Calculated properties

At the DFT-r2SCAN level, a (210)-oriented MgCuP surface [Pnma, No. 62] (top layer P, then Mg) shows a shift of the outer P atoms toward the vacuum, relative to the slab midplane of 0.03 Å.
At the DFT-r2SCAN level, a (101)-oriented YTiSi surface [P4/nmm, No. 129] (top layer Si, then Ti) shows a shift of the outer Si atoms toward the vacuum, relative to the slab midplane of -0.20 Å.
According to DFT-r2SCAN, a (11-20)-oriented Ca3Ir(CN)3 surface [P63/m, No. 176] (top layer N (out of CN), then Ca (out of CaC), N, C (out of CaC), Ca, C (out of CN) and CaN) has a shift of the outer N atoms toward the vacuum, relative to the slab midplane of 0.03 Å.
According to r2SCAN+rVV10, the (101) surface of Y5BiTe5 [C2/m] (ending in Y5BiTe5 over Y5BiTe5) has a shift of the outer Bi atoms toward the vacuum, relative to the slab midplane of 0.30 Å.
According to DFT-r2SCAN, a (101)-oriented Pd4Sb surface [I4/m, No. 87] (top layer Pd, then Pd and Sb) has a shift of the outer Pd atoms toward the vacuum, relative to the slab midplane of -0.19 Å.
According to DFT-r2SCAN, the (201) surface of Sc4Se3S [Cmmm] (ending in Sc over Sc2Se3S) has a shift of the outer Sc atoms toward the vacuum, relative to the slab midplane of -0.33 Å.
According to r2SCAN+rVV10, the (100) surface of SrRhSb [P21/c] (ending in Sr over Sb) has a shift of the outer Sr atoms toward the vacuum, relative to the slab midplane of -0.07 Å.
According to DFT-r2SCAN, the (101) surface plane of CrB4 (chromium tetraboride) [Pnnm, No. 58] (top layer B, then B and Cr) has a shift of the outer B atoms toward the vacuum, relative to the slab midplane of -0.10 Å.
According to DFT-r2SCAN, a (100)-oriented AlV3O9 surface [C2/c, No. 15] (top layer a half layer of Al, then O) has a shift of the outer Al atoms toward the vacuum, relative to the slab midplane of -1.38 Å.
According to r2SCAN+U, a (010)-oriented Cu2Fe2Ge4O13 surface [P21/m, No. 11] (top layer a half layer of Cu, then Fe, 4 O, Ge4O5, 4 O, Fe, 2 Cu and Fe) has a shift of the outer Cu atoms toward the vacuum, relative to the slab midplane of -1.09 Å.
At the DFT-r2SCAN level, a (001)-oriented HoPtAl surface [Pnma, No. 62] (top layer Ho, then Pt) shows a shift of the outer Ho atoms toward the vacuum, relative to the slab midplane of -0.07 Å.
According to r2SCAN+rVV10, a (001)-oriented ordered Ga0.5Al0.5Sb surface [P-4m2, No. 115] (top layer a half layer of Ga, then Sb) has a shift of the outer Ga atoms toward the vacuum, relative to the slab midplane of -1.36 Å.